r²SCAN gives In1 Ir5 Sc6 (space group Immm, #71) a theoretical E_gap of 0.00 eV.
r²SCAN predicts that Gd1 H1 O1 S1 (space group P21/m, #11) has a theoretical E_gap of 3.01 eV.